Calculated properties

Q: What does HISS give for Al-site C in wurtzite aluminium nitride [P63mc, hexagonal] (net spin 1 μB at charge -2 and 0 μB at charge -3, in a metastable form at charge -3) (remark: it has rearranged away from the named sites; one charge is never the lowest (negative U))?
A: The offset ΔQ of the potential energy curve minima for charge states -2 and -3 is 6.68 amu^½ Å and the maximum displacement of any atom between the q = -2 and q = -3 geometries is 1.37 Å.

Q: What does HSE06 hybrid DFT give for Hf-site Ti neighboring a Li interstitial in monoclinic hafnium dioxide [P21/c, monoclinic] (net spin 0 μB at charge +1 and 1 μB at charge 0)?
A: The offset ΔQ of the potential energy curve minima for charge states +1 and 0 is 2.31 amu^½ Å and the maximum displacement of any atom between the q = +1 and q = 0 geometries is 0.15 Å.